compound; symmetry; system; method; remark; result
clean Si(111)-2×2 with adatoms; -; band of the rock of SiH3 bonded to Si (4 modes per cell) at the reacting site after the step Si2H6(g) → SiH3* + SiH3* (at an adatom and the nearest rest atom (bare Si and bare Si)), 1.5 nm² cell; rev-vdW-DF2; the product may have lower forms; harmonic wavenumber (intensity-weighted mean) 479 cm-1
Rh3In2S2; R-3m; r2SCAN structure; r²SCAN + Boltzmann transport with a constant mean free path; not checked against measurements; "transverse orbital magnetoresistance Δρ/ρ (averaged over three axes, with field times mean free path at 100 T nm) 0.39 %; transverse orbital magnetoresistance Δρ/ρ (averaged over three axes, with field times mean free path at 1000 T nm) 16 %; longitudinal orbital magnetoresistance Δρ/ρ (averaged over three axes, with field times mean free path at 100 T nm) 0.24 %; longitudinal orbital magnetoresistance Δρ/ρ (averaged over three axes, with field times mean free path at 1000 T nm) 9.3 %"